First-principles data

## LaNiRhB2C (space group I-4m2)
r2SCAN results
B quadrupolar coupling constant CQ (absolute value): 1.35 MHz
highest nuclear quadrupole resonance frequency of boron: 0.682 MHz
electric field gradient Vzz at C: -1.74 ×10²¹ V/m²
carbon electric field gradient (EFG) asymmetry parameter: 0.00

## CsRbSbF₅ (space group #63)
r2SCAN results
mh* (∥ c): 5.6 m0
mh* along b: 12 m0
hole effective mass along the a axis: 24 m0

## La2Rh4Sn3As (space group P-4m2)
r2SCAN results
⟨V_Bader⟩(La): 22.3 Å3
⟨V_Bader⟩(Rh): 21.5 Å3
⟨V_Bader⟩(Sn): 20.5 Å3
⟨V_Bader⟩(As): 19.6 Å3

## BaSr₂In₂O₆ (space group #107)
r2SCAN results
conduction-band effective mass: 0.36 m0

## NbVMn₂ (space group #51)
r2SCAN results
C_abs/V of a small sphere in water (400–700 nm): 11 μm²/μm³
C_abs/V of a small sphere in water (700–1350 nm): 6.1 μm²/μm³

## HfNi₂Ga₅ (space group #139)
r2SCAN results
reflectance (λ = 450 nm): 52 %
reflectance (λ = 550 nm): 55 %
reflectance (λ = 633 nm): 58 %
reflectance (λ = 650 nm): 59 %

## MgSi (space group P-1)
r2SCAN results
⟨V_Bader⟩(Mg): 6.8 Å3
⟨V_Bader⟩(Si): 30.8 Å3

## TaWMo₆ (space group #123)
r2SCAN results
reflectance (λ = 450 nm): 59 %
reflectance (λ = 550 nm): 57 %
reflectance (λ = 633 nm): 60 %
reflectance (λ = 650 nm): 60 %

## Pd₃Bi₂As (space group #36)
r2SCAN results
(ρλ)_max (worst transport axis): 29.0 ×10⁻¹⁶ Ω m²

## VCr₃Al (space group #8)
r2SCAN results
log-log slope of magnetic moment versus volume: 1.88
bulk modulus (K): 114 GPa

## Ba2Ga3Al (space group Cm)
r2SCAN results
⟨V_Bader⟩(Ba): 27.4 Å3
⟨V_Bader⟩(Ga): 26.6 Å3
⟨V_Bader⟩(Al): 21.6 Å3

## YbCuAl (space group P-62m)
r2SCAN results
imaginary part of the interband dielectric function at 0.5 eV: 81
imaginary part of the interband dielectric function at 0.75 eV: 76
imaginary part of the interband dielectric function at 1 eV: 41
imaginary part of the interband dielectric function at 1.25 eV: 25
imaginary part of the interband dielectric function at 1.5 eV: 19
imaginary part of the interband dielectric function at 2 eV: 15

## Sr2PAt (space group R-3m)
r2SCAN+rVV10 results
hole effective mass mh* in the (001) plane: 2.6 m0
mh* (∥ c): 3.9 m0

## Rb₂Sc₂NpSe₆ (space group #12)
r2SCAN+rVV10 results
magnitude of the Np spin magnetic moment with spin-orbit coupling: 2.87 μ_B

## Fe₃Cr₂Sb(PO₄)₆ (space group #1)
r2SCAN+U results
electron density-of-states effective mass: 13 m0
effective density of states for electrons at T = 300 K: 1.2e+21 cm⁻³
energy offset of the next same-spin conduction band: 0.07 eV
ΔE from CBM to opposite-spin CBM: 0.16 eV
effective hole mass: 9.1 m0
m*_DOS,h: 5.4 m0

## NaOs2O2Cl6 (space group Immm)
r2SCAN+rVV10 results
closest Os–O contact distance: 1.82 Å
closest Os–Cl contact distance: 2.34 Å
closest Na–Cl contact distance: 2.97 Å

## C14H11IN2S (space group P-1)
r2SCAN+rVV10 results
I quadrupolar coupling constant CQ (absolute value): 1845 MHz
highest nuclear quadrupole resonance frequency of iodine: 553 MHz

## C10H14MgN4O8 (space group P-1)
r2SCAN+rVV10 results
electron density-of-states effective mass: 6.6 m0
effective density of states for electrons at T = 300 K: 4.3e+20 cm⁻³
spacing of the two lowest CBs: 0.02 eV
effective hole mass: 16 m0
m*_DOS,h: 17 m0
valence band effective density of states Nv at 300 K: 1.8e+21 cm⁻³

## La₈MgZn₂ (space group #12)
r2SCAN results
per-atom electron population of the occupied La(5d) states: 2.4
La 5d-band center vs. EF (occupied states): -1.03 eV
per-atom electron population of the occupied La(4f) states: 0.1
La 4f-band center vs. EF (occupied states): -0.68 eV
per-atom electron population of the occupied Zn(3d) states: 9.9
Zn 3d-band center vs. EF (occupied states): -7.14 eV

## Pd₂Ag₅ (space group #12)
r2SCAN results
average interband contribution to Im(ε) in the 800–2500 nm range: 13

## FeH3C4PO4 (space group Cc)
r2SCAN+rVV10 results
effective electron mass m*e (∥ [10−1]): 2.5 m0
conduction-band effective mass at 14° from [101]: 17 m0
electron effective mass along the b axis: 45 m0

## KNaHgTe2 (space group I-4m2)
r2SCAN+rVV10 results
electric field gradient Vzz at K: 0.27 ×10²¹ V/m²
potassium electric field gradient (EFG) asymmetry parameter: 0.00
K quadrupolar coupling constant CQ (absolute value): 0.396 MHz
highest nuclear quadrupole resonance frequency of potassium: 0.198 MHz
electric field gradient Vzz at Na: -0.31 ×10²¹ V/m²
sodium electric field gradient (EFG) asymmetry parameter: 0.00

## TaNb2Tc3 (space group P4/mmm)
r2SCAN results
total DOS at the Fermi energy calculated with SOC: 0.26 per eV per atom

## Ca₂Cu₃Ge₂ (space group #12)
r2SCAN results
C_abs/V of a small sphere in water (400–700 nm): 20 μm²/μm³
C_abs/V of a small sphere in water (700–1350 nm): 5.4 μm²/μm³